Computed values

According to r2SCAN+rVV10, TaNbP2 in Imm2 (Imm2-ordered, unlike-pair fraction 33%) (remark: doubtful: it includes the strain energy of another functional's geometry) has an energy relative to the Imm2 order with 17% unlike pairs of -0.309 meV/atom.